At the vdW-DF2 level, Cu2V (Cmcm) shows a density of states within about 0.4 eV of the Fermi energy of 0.889 states/eV per atom.
According to DFT (LDA), Al2Pt3Sc (P63/mmc) has a density of states within about 0.4 eV of the Fermi energy of 0.308 states/eV per atom.
According to DFT (LDA), Cu substituting for Cr in Cr2Ti (Fd-3m) (1 out of 16) has a density of states within about 0.4 eV of the Fermi energy of 0.866 states/eV per atom.
At the DFT (r2SCAN) level, AlMg2Ca3 (P2/m) shows a density of states within about 0.4 eV of the Fermi energy of 0.649 states/eV per atom.
According to hybrid DFT (HSE06), As substituting for O (site 1 of 2) in nine-layer rhombohedral RuBaO3 (1 out of 18) (remark: doubtful: this method may have relaxed the cell to another structure than the given one) has a density of states within about 0.4 eV of the Fermi energy of 0.215 states/eV per atom.
According to r²SCAN+SOC, Pb substituting for In (6-fold site) in NiIn3 (P42/mnm) (1 in 24) has a density of states within about 0.4 eV of the Fermi energy of 0.470 states/eV per atom.
According to hybrid DFT (HSE06), Zr substituting for In in B2 InRh (x_Zr = 6.25%) has a density of states within about 0.4 eV of the Fermi energy of 0.408 states/eV per atom.
At the r²SCAN+SOC level, Sn substituting for Ga in Ba5InGa2 (Fmmm) (1 in 8) shows a density of states within about 0.4 eV of the Fermi energy of 1.009 states/eV per atom.
According to DFT-PBEsol, Pb substituting for In (site 1 of 3) in In3Ga3P2Sb4 (Cm) (1 in 9) has a density of states within about 0.4 eV of the Fermi energy of 0.155 states/eV per atom.
According to DFT-PBEsol, Co substituting for Cr in CrGa4 (R-3m) (1 in 5) has a density of states within about 0.4 eV of the Fermi energy of 0.300 states/eV per atom.
At the DFT (r2SCAN) level, neutral antisite Ca on the Ir sublattice in Ir2Nb2Ca (I4/mmm) (25 atoms/cell) shows a density of states within about 0.4 eV of the Fermi energy of 0.649 states/eV per atom.
According to TASK, Pt substituting for Au in Sc4AuGa3 (P4/mmm) (1 in 4) has a density of states within about 0.4 eV of the Fermi energy of 0.461 states/eV per atom.
According to DFT (LDA), AgMgCa4 (P4/mmm) has a density of states within about 0.4 eV of the Fermi energy of 0.903 states/eV per atom.
At the DFT (r2SCAN) level, neutral antisite Nb on the Mo sublattice (8-fold site) in AlMo4Nb5 (P4/mmm) (40 atoms/cell) shows a density of states within about 0.4 eV of the Fermi energy of 0.651 states/eV per atom.
At the DFT (LDA) level, Mo substituting for Co in CsCl-type AlCo (1 out of 16) shows a density of states within about 0.4 eV of the Fermi energy of 0.553 states/eV per atom.
According to DFT-PBEsol, a neutral Ge-site vacancy in Ni2La2GeSi (P-6m2) (24 atoms/cell) has a density of states within about 0.4 eV of the Fermi energy of 0.913 states/eV per atom.
At the r²SCAN+rVV10 level, MgFe2MnN (P4/mmm) shows a density of states within about 0.4 eV of the Fermi energy of 0.494 states/eV per atom, a spin polarisation in the vicinity of the Fermi level of -70.64 % and a largest on-site spin moment of 3.264 Bohr magnetons.
According to HSE12s, Sc4SbTe3 (I4/mmm) has a density of states within about 0.4 eV of the Fermi energy of 0.493 states/eV per atom.
At the hybrid DFT (HSE06) level, AgSb3Te4 (I4/mmm) shows a density of states within about 0.4 eV of the Fermi energy of 0.377 states/eV per atom.
At the AM05 level, In substituting for Ir in L12 TiIr3 (Pm-3m) (1 in 24) shows a density of states within about 0.4 eV of the Fermi energy of 0.691 states/eV per atom.
According to optB88-vdW, Al substituting for Ni in Ni2KSb2P2 (Immm) (x_Al = 12.5%) has a density of states within about 0.4 eV of the Fermi energy of 0.436 states/eV per atom.
According to DFT (r2SCAN), Sc substituting for Mo in VMo2ZrS8 (Imm2) (1 out of 4) has a density of states within about 0.4 eV of the Fermi energy of 0.391 states/eV per atom, a spin polarisation in the vicinity of the Fermi level of 20.41 %, a net magnetic moment of the simulation cell (spin only) of 3.564 Bohr magnetons and a largest on-site spin moment of 1.045 Bohr magnetons.
According to MVS, a neutral H interstitial in Sc2Pt9Zn (P4/mmm) (24-atom cell) has a density of states within about 0.4 eV of the Fermi energy of 0.571 states/eV per atom.
At the DFT-PBEsol level, a neutral Se-site vacancy (site 1 of 3) in La8As3Se5 (R-3m) (32 atoms/cell) shows a density of states within about 0.4 eV of the Fermi energy of 0.536 states/eV per atom.
According to DFT (r2SCAN), GaV2Ta2Ge (C2/m) has a density of states within about 0.4 eV of the Fermi energy of 0.636 states/eV per atom, a Hill-averaged shear modulus G_H of 112.4 GPa, a Hill Young's modulus E_H of 283.9 GPa, a ΔH_mix relative to TaVGa (Imma) and TaVGe (Imma) of -19.76 meV atom⁻¹, a VRH Poisson's ratio of 0.263 and a polycrystalline longitudinal elastic wave velocity v_l of 5.597 km/s.
At the r²SCAN+D3(BJ) level, a neutral Zn vacancy (next to 12 Zn) in Zn7Al (Fm-3m) (32-atom cell) shows a density of states within about 0.4 eV of the Fermi energy of 0.276 states/eV per atom.
According to DFT (r2SCAN), Cr4MnTi3 (Im-3m) has a density of states within about 0.4 eV of the Fermi energy of 1.380 states/eV per atom.
According to r²SCAN+D3(BJ)-ATM+SOC, MgSc4In3 (Pmma) has a density of states within about 0.4 eV of the Fermi energy of 0.735 states/eV per atom.
According to SOGGA11, a neutral Zn-site vacancy (7-fold site) in Zn5PtY2 (P21/m) (32 atoms/cell) has a density of states within about 0.4 eV of the Fermi energy of 0.522 states/eV per atom.
According to hybrid DFT (HSE06), In substituting for Pd in RhPdBaGe2 (I-4m2) (1 out of 5) has a density of states within about 0.4 eV of the Fermi energy of 0.472 states/eV per atom.
According to HSE12, a neutral Co vacancy in BaFeCoP2 (I-4m2) (25-atom cell) has a density of states within about 0.4 eV of the Fermi energy of 0.212 states/eV per atom.
According to rev-vdW-DF2, a neutral Hf-site vacancy (8-fold site) in InRh4Hf3 (R-3m) (32 atoms/cell) has a density of states within about 0.4 eV of the Fermi energy of 0.697 states/eV per atom.